- B1 table salt: HSE06+D3(BJ) theoretical bandgap energy 6.38 eV [experiment: band gap 8.5 eV (NaCl structure, approximate value)]
- Hf3ZrC2N2 (space group #139), -2.25% biaxial strain in the (001) plane: SevenNet-0 (machine-learned potential) strain energy per atom 22.69 meV/atom, direction-averaged in-plane stress σip (positive for tension) -13.89 GPa